First-principles data

We ran revPBE on CaSrHf2O6 [P4/mmm] and found that its m_e* is 0.50 m₀.

We ran GGA-PBE on BaSr2Ti2SnO9 [P3m1] (under biaxial strain of +3% in the (11-20) plane) (remark: doubtful) and found that its m_e* is 1.42 m₀.

When anatase (titanium(IV) oxide) is calculated with LDA (VWN), the m_e* is 0.55 m₀. Measurements on it find an electron mass of 1 m_e (anatase, approximate).

We ran GGA-PBEsol on cubic perovskite barium zirconium oxide (ε_[110] = -1.6%, uniaxial) and found that its m_e* is 0.46 m₀.

When Li6S2HBr [C2] is calculated with optB88-vdW, the m_e* is 0.49 m₀.

We ran LAK on ordered Sn0.25Ge0.125Si0.625 [Cm] (remark: doubtful: the gap is so narrow that the bands may be inverted) and found that its m_e* is 0.24 m₀.

When a sheet of Pb2SSe is calculated with GGA-PBEsol (remark: doubtful), the m_e* is 0.13 m₀.

We ran GGA-PBE on YSc2In2N5 [Imm2] (-0.5% uniaxial strain along [100]) and found that its m_e* is 0.28 m₀.

When Al3As2Sb [P3m1] is calculated with r²SCAN, the m_e* is 0.33 m₀.

When γ-MgH2 [Pbcn] (-2% biaxial strain in the (001) plane) is calculated with GGA-PBE, the m_e* is 0.53 m₀.

We ran GGA-PBEsol on Li3AgBr4 [R-3m] and found that its m_e* is 0.35 m₀.

When Al2AsSb [P-4m2] is calculated with GGA-PBEsol, the m_e* is 0.13 m₀.

When Pb3Zr2TiO9 [Amm2] is calculated with r²SCAN (remark: doubtful), the m_e* is 2.01 m₀.

We ran mBJ on Sc3InO6 [R3] and found that its m_e* is 2.45 m₀.

We ran LDA on YIn4N5 [I4/m] (under biaxial strain of +1.5% in the (001) plane) and found that its m_e* is 0.09 m₀.

When Ba3ZrTi2O9 [Cmm2] (at 7.5 GPa) is calculated with GGA-PBEsol, the m_e* is 0.58 m₀.

When MgNb2O6 [P42/mnm] (-1.5% biaxial strain in the (001) plane, other dimensions held) is calculated with GGA-PBEsol (remark: doubtful: the k-points may have missed a band edge, or a crossing of bands), the m_e* is 1.26 m₀.

We ran GGA-PBE on ZrP2S6 [Fdd2] and found that its m_e* is 1.62 m₀.

We ran PBE+D3(BJ) on LiAgCl2 [R-3m] and found that its m_e* is 0.39 m₀.

When GeSiN2O [Cm] (ε_[010] = +1%, uniaxial) is calculated with LDA, the m_e* is 0.59 m₀.

When ordered Mg0.25Cd0.5Zn0.25S [P3m1] (ε_[1-100] = +2%, uniaxial) is calculated with r²SCAN, the m_e* is 0.20 m₀.

We ran r²SCAN on ordered W0.5Mo0.5S0.25Te1.75 [Pm] (ε_[100] = -2%, uniaxial) (remark: doubtful) and found that its m_e* is 0.50 m₀.

When MnZnS2 [Cm] (under biaxial strain of +0.75% in the (001) plane) is calculated with GGA-PBEsol (remark: doubtful), the m_e* is 1.87 m₀.

We ran vdW-DF on LiHTa2O6 [R3] and found that its m_e* is 1.51 m₀.

When TiSi5N8 [I-4] (at a pressure of 9 GPa) is calculated with LDA (remark: doubtful), the m_e* is 2.52 m₀.

We ran GFN1-xTB (tight binding) on ordered Ge0.4Si0.6 [Cm] (at a pressure of 3 GPa) (remark: doubtful) and found that its m_e* is 0.32 m₀.

When spinel cadmium aluminum oxide (ε_[001] = +0.8%, uniaxial) is calculated with LDA, the m_e* is 0.31 m₀.

We ran GGA-PBE on YGaO3 [R-3c] (on the lattice of YAlO3) and found that its m_e* is 0.59 m₀.

When SnGe2N4 [Imma] (under biaxial strain of +2% in the (001) plane, other dimensions fixed) is calculated with r2SCAN+rVV10, the m_e* is 0.14 m₀.

We ran GGA-PBE on chalcopyrite AgAlSe2 [I-42d] (on the lattice of AgGaSe2) and found that its m_e* is 0.12 m₀.

When HfGe3O8 [P2/m] is calculated with PBEsol+U, the m_e* is 0.24 m₀.

When Cs3TaNb2O9 [Cmmm] is calculated with LDA, the m_e* is 0.38 m₀.